{"compound": "amorphous InGaZnO4 of low density (4.75 g/cm³)", "system": "H that isn't a hydroxyl's at interstitial H (charge 0; with a neutral H atom or a hole on O)", "method": "DFT-r2SCAN", "remark": "a learned potential made the glass; such forms are almost never the stable ones; some sites aren't minima in HSE06; most sites ionize in HSE06", "site-averaged isotropic hyperfine constant of ¹H (7 sites) [MHz]": 788, "lowest of 7 site values of the isotropic ¹H hyperfine parameter [MHz]": 509, "¹H isotropic hyperfine parameter (upper end of the range over 7 sites) [MHz]": 1160, "1σ scatter of the ¹H Fermi contact coupling over 7 sites [MHz]": 237}